We ran DFT-r2SCAN on LuYO3 (space group P2/m) and found that its average distance between Lu and its 7 nearest neighbours is 2.338 Å.

We ran DFT-r2SCAN on Lu3HfPd4 (space group Cm) and found that its average distance between Lu and its 7 nearest neighbours is 2.895 Å and its average distance between Hf and its 7 nearest neighbours is 2.855 Å.

When Y4Lu2WO12 (space group P-1) is calculated with DFT-r2SCAN, the average distance between Lu and its 7 nearest neighbours is 2.329 Å.